Cu2CoBr4 (copper cobalt bromide) in I-42m was studied in r2SCAN+rVV10, where its magnetic moment equals 0.43 μB per atom. Within DFT (LDA), the (1 1 0) surface of L10 FeNi (3.5 Å thin film) is found to have a magnetic moment of 1.77 μB per atom. Within DFT-PBEsol, the (1 0 0) surface of Fe2Pd8Ag intermetallic in C2/m (13.2 Å thin film) is found to have a magnetic moment of 0.82 μB per atom. Within HISS, a (11-20) film of BaRhTeO6 (~8 Å thick, indexed on the ordered crystal's axes) is found to have a magnetic moment of 0.11 μB per atom. Within DFT-PBEsol, the (10-10) surface of V3Cr3Ge2 (vanadium chromium germanide) in R32 (5.6 Å thin film) (remark: doubtful) is found to have a magnetic moment of 0.00 μB per atom. The (0 1 0) surface of Zr2CoS4 (zirconium cobalt sulfide) in Cm (8.9 Å thin film) was studied in DFT-r2SCAN, where its magnetic moment equals 0.20 μB per atom. The (0 0 1) surface of Mn5Ga6 intermetallic in Immm (5.9 Å thin film) was studied in HSE12, where its magnetic moment equals 1.83 μB per atom. The (001) surface of UMn4P2 in P42/mnm (3.6 Å film) was studied in DFT (LDA), where its magnetic moment equals 0.18 μB per atom.